Simulation summary

crystal, symmetry, system, functional, remark, result
otherwise pristine GaAs(001)-(2×4)β2, -, "reaction H2(g) + CH3* → H* + CH4(g) (exchange with a surface group; the molecule's H atom bonds to the surface group's C atom, and the rest of the molecule stays on the surface) at a surface Ga atom at the trench's edge, neighbouring As atom carrying H, lateral cell area 2.55 nm²", transition-state theory on RPBE//r²SCAN+rVV10, not checked against measurements, log10 of the reaction rate per free site in s⁻¹ from the gas at 1 Torr and 400 °C -9.3; log10 of the reaction rate per free site in s⁻¹ from the gas at 1 Torr and 550 °C -7.1; log10 of the reaction rate per free site in s⁻¹ from the gas at 1 Torr and 700 °C -5.5
Ge(111) surface with each topmost Ge atom bonded to one H atom, -, "etch step (*Ge)3GeH + MeOH(g) → (*Ge)3Ge(OCH3) + H2(g) (MeOH replacing H), simulation cell of 1.25 nm²", RPBE//r²SCAN+rVV10, not checked against measurements, energy of adsorption before reaction (negative = favourable) 0.16 eV; reaction energy from separated reactants to separated products 0.18 eV; reaction energy before product desorption (relative to isolated reactants) 0.19 eV; desorption energy E_des of the volatile product -0.01 eV
bare InP(110), -, "reaction Te(C2H5)2(g) → TeC2H5* + C2H5* (dissociative adsorption; TeC2H5 goes to the In atom and C2H5 to the P atom) at two bonded surface atoms (bare In and bare P), in-plane supercell area of 1.47 nm²", r²SCAN+rVV10, charges from the smooth valence density, "TS Bader charge summed over the atoms from the gas 0.09 e; total Bader charge of the atoms that came from the gas, with the products adsorbed -0.68 e"
tetragonal rutile SnO₂, -, "defect pair of a Zn-on-Sn substitution and a H interstitial defect, 0 charge state, S = 1/2, symmetry close to C1", PBEsol on HSE06 geometries, -, total hydrogen spin population 0.00 electrons; total oxygen spin population 1.03 electrons; total tin spin population -0.03 electrons; total zinc spin population 0.00 electrons
a-Si₃N₄ with 4.3 NH₂/nm² and 4.3 NH/nm², -, "etch step (*N)2(*NH)SiF + HF(g) + H2O(g) → (*N)2SiF2 + *NH2 + H2O(g) (HF breaking the Si-N back bond (to *NH), with H2O as the proton's relay), reacting Si: initial d(Si-F) = 1.61 Å, d(Si-N) = 1.70, 1.78, 1.82 Å, 1.70 Å bond broken, 1.16 nm² supercell", r²SCAN+rVV10, "not checked against measurements; one patch of a glass that a learned potential made; one site of one small amorphous model; the surface is metastable, as it has a lower form", E(slab with both reactants co-adsorbed) − E(slab) − ΣE(isolated molecules) -1.66 eV
RhAl, Pm-3m, "Ru migration by the vacancy mechanism, starting from Ru on Al's site and a vacancy of Al, whose lowest pair has Ru moved to Rh's site", RPBE on r²SCAN geometries, the same calculation in r2SCAN missed its lab check; an upper bound, extrinsic diffusion activation energy (fixed vacancy concentration) 1.86 eV
the reaction Mo((CH3)3CN)2* → Mo((CH3)3CN)* + (CH3)3CN* on Si-terminated Mo5Si3(110), -, -, r²SCAN+rVV10//rev-vdW-DF2, "the same calculation in rev-vdW-DF2 missed its lab check; no saddle, as the path falls straight to the products; the top lies below the separated reactants or products", energy barrier of the proposed pathway from the adsorbed reactant -0.04 eV
a shorted capacitor of polar (Pca21) ZrO2 (001) between IrAl(110) electrodes, -, "8 cation planes thick, CsCl-type IrAl strained to fit the film, abrupt single-domain model, polarization counted from cubic fluorite", RPBE on r²SCAN+rVV10 geometries, the same calculation in r2SCAN+rVV10 missed its lab check; includes any change in the interface's bonding, n-type SBH difference between polarization states (away from minus toward the electrode) -0.39 eV
wurtzite AlN, -, "defect pair of an O-on-N substitution and an O-on-N substitution, charge +1, spin 1/2, about Cs symmetry, nucleus: Al with 3 N at 1.88 to 1.91 Å and 1 O at 1.98 Å, 2.96 Å from the atom with the most spin, mean of 2 alike", PBEsol on HSE06 geometries, this charge is never the stable one, ²⁷Al nuclear quadrupole coupling constant (NQCC) 10.3 MHz; net spin within the atom's Voronoi cell 0.096 electrons
"Al–Gd co-doped polar o-phase Hf₀.₅Zr₀.₅O₂ (Pca2_1) with Al on 6.25% and Gd on 6.25% of cation sites, compensated by vacancies on 3.12% of O sites", -, "stress-free, single Hf₁₄Zr₁₄Al₂Gd₂O₆₂ special quasirandom structure, collective polarization reversal through the Pbcm intermediate with oxygen crossing the cation planes", DFT (PBEsol), the same calculation in r2SCAN+rVV10 missed its lab check; real films switch at far lower fields, "intrinsic coercive field from the maximum slope of the switching path, forward 15.0 MV/cm; intrinsic switching field from the maximum slope of the energy path, backward 16.6 MV/cm"
gas-phase dissociative ionization e⁻ + CoCp(NMe3) → Co(NMe3) + Cp⁺ + 2 e⁻, -, -, r²SCAN-D4//ωB97X-D3(BJ), not checked against measurements, minimum energy thermochemically required for the reaction at 0 K 11.74 eV
H interstitial in amorphous In-Sn-Zn-O (In:Sn:Zn = 3:1:2), -, "sample #5 (145 atoms), Fermi level at the CBM, relative to ½H₂", HISS, "a learned potential made the glass; the activation energy is too high, to judge by measurements on In-Ga-Zn oxides", "sum of the lowest formation energy and the long-range migration barrier, charge +1 0.24 eV"
V_Ge center in the near-interface region of SiO₂-on-Si₀.₅Ge₀.₅(001) with Si₀.₅Ge₀.₅ strained in plane to Si, -, "2.1 Å deep in Si₀.₅Ge₀.₅ from interface 1, site coordinated by 2 Ge and 2 Si", HSE06 hybrid DFT, one site in one model; the defect moves or rebonds away from this site; includes a wider rearrangement of the stack; the carrier is trapped on other atoms nearby; its rebonding leaves an atom further out short of a bond; this method missed its lab check, "defect transition level (0/-1) above E_V of Si₀.₅Ge₀.₅ 0.31 eV; E_CBM(Si₀.₅Ge₀.₅) − ε(0/-1) 0.43 eV; trap energy E_T − E_V for the 0/-1 transition, with respect to the a-SiO₂ valence band 4.29 eV; depth of the (0/-1) defect level below the conduction band edge of amorphous SiO₂ 3.18 eV"
C, No. 227, "substitutional Ru, charge -1, spin 1/2, about C3v symmetry, nucleus: C with 3 C at 1.49 to 1.50 Å and 1 Ru at 1.81 Å, 1.81 Å from the atom with the most spin", r²SCAN on HSE06 geometries, -, net spin within the atom's Voronoi cell 0.219 electrons
F-doped (101̄3)[12̄10] symmetric tilt GB in hcp Ru, -, solute coverage of one atom per 0.67 nm², RPBE, the same calculation in r2SCAN missed its lab check, "lowest segregation energy, referenced to a substitutional site in bulk Ru (negative values favour segregation) -1.46 eV"
reaction 2 Ni(EtCp)2(g) + 3 Al(CH3)3(g) → Ni2Al3(s) + 4 cyclo[C(CHCH3)CHCHCHCH](g) + 5/4 C2H4(g) + 13/2 CH4(g), -, -, ωB97M-V with measured sublimation enthalpies and rev-vdW-DF2's formation energy of the solid, this method missed its lab check, 298 K reaction enthalpy -2.21 eV
amorphous In-Ga-Zn oxide (In:Ga:Zn = 1:4:1), -, "Ga atom (bonded to 4 O; 3.91 Å from the defect) at interstitial H (charge -1; as a hydroxyl; nearest metals In at 2.4 Å, Ga at 2.5 Å, Ga at 2.7 Å, In at 2.8 Å and In at 2.8 Å)", r2SCAN meta-GGA, "not checked against measurements; a learned potential made the glass; metals trap two of the electrons, and in HSE06 such forms are almost never as stable as charge +1; includes a lasting rearrangement of the glass; without the cell's charged background, about 0.2 eV higher per unit of positive charge; with the core hole its sign may differ", "Ga 1s binding energy shift in the initial-state approximation, relative to the Ga mean in the pristine film -0.02 eV; ΔE_B(Ga 1s, initial state) with respect to the same site in the defect-free cell -0.01 eV"
alpha-Al₂O₃, -, "vanadium-on-Al substitution, charge state 0, 2 unpaired spins, defect concentration 1e20 cm⁻³", PBEsol (partly with r²SCAN force constants) + T-matrix and Boltzmann transport, the same calculation in r2SCAN missed its lab check; leaves out scattering by the defect's spin or reorientation; sensitive to a small gap between the defect's levels, lattice thermal conductivity perpendicular to the c axis at 300 K 32.9 W/m·K; lattice contribution to the thermal conductivity in the c direction at 300 K 33.2 W/m·K
"Al diffusion along the coincident-site Mo(110)/TaN(0001) heterointerface (Ta-terminated, WC-type TaN)", -, "lattices matched 15:14 by surface cells, in-plane rotation 0.4°, TaN lattice strained to fit by 1.4% and -0.7%", RPBE, the same calculation in r2SCAN missed its lab check; an idealized interface, "Q along [1̄11] (formation + migration) 4.26 eV; Q along [11̄2] (formation + migration) 3.95 eV; minimum activation energy over directions, referenced to bulk diffusion -0.04 eV; difference between grain-boundary and bulk activation energies plus segregation energy (lowest-barrier direction) -0.18 eV"
"thermal ALD of CoSi2 on Co/Si-terminated CoSi2(110) from Co(EtCp)2, then Si2H6", -, "doses: 10 Pa for 2 s then 100 Pa for 10 s, with 5 s purges", a mean-field microkinetic model on rev-vdW-DF2 (worse than guessing on published processes), "this model missed its lab check; growth from the precursor alone may be false; the model has no sink for the precursor's carbon, so any that stays limits growth; no growth of CoSi2, with solid C favoured; that may be false, as this functional puts deposition too far uphill", net Co GPC at 300 °C 0.00 atoms/nm²; net Si GPC at 300 °C 0.00 atoms/nm²; net Co GPC at 400 °C 0.00 atoms/nm²; net Si GPC at 400 °C 0.00 atoms/nm²
amorphous In-Ga-Zn oxide (In:Ga:Zn = 4:1:1), -, "O atom (neighbours Ga at 1.86 Å (which has 5 O), Ga at 1.89 Å (5 O), In at 2.23 Å (6 O), In at 2.29 Å (6 O)), defect-free, quenched sample 1, 1 eV broadening, energy scale calibrated to ZnO's measured peak", r²SCAN with a full core hole, not checked against measurements; a learned potential made the glass, oxygen K-edge photoabsorption cross section at peak 1 of 2 1.07 Mb; X-ray absorption cross-section σ at the 2nd of 2 O K-edge peaks 1.06 Mb
γ-InSe (R3m) with As on 3.12% of the Se sites (5.3×10²⁰ cm⁻³), -, "bulk layered crystal, periodic array of neutral dopants, site beside 3 In (in its layer's lower half, along z), at the undoped r2SCAN+rVV10 lattice, site symmetry 3m, no spin-orbit coupling", TASK on r²SCAN+rVV10 geometries, "not checked against measurements; another form is close in energy, and other methods may prefer it", "depth of the Fermi level below the VBM (pristine host, same hole density, compensating jellium) 0.324 eV"
reaction of B(CH₃)₃ with N₂H₄ to form B(CH₃)₂(NHNH₂) and CH₄ in the gas phase, -, -, ωB97X-D3(BJ), -, length of the reacting B–C bond in the first reactant 1.58 angstrom; MBO of the reacting B–C bond in reactant 1 1.19; q_Hirshfeld(B) in the first reactant 0.20 e; length of the reacting H–N bond in the second reactant 1.02 angstrom; Mayer's bond order for the reacting hydrogen-nitrogen bond in the second-listed reactant 0.99
elementary step SiH₂I₂* → SiH₂I* + I* on the Si termination of TaSi₂(101̄2) at 7.9 nm⁻² Br precoverage, -, in-plane cell area 1.53 nm², r²SCAN+rVV10//rev-vdW-DF2, "the same calculation in rev-vdW-DF2 missed its lab check on clean surfaces' barriers; the layer has a lower arrangement that the search missed; the surface itself rearranges; the layer rearranges into a higher form than its reference, and a lower one may exist; may include a further rebuilding of the surface; only an estimate, as no saddle converged; it binds differently on the clean surface", "transition-state energy relative to that on the clean surface, both referenced to the gas phase 3.43 eV"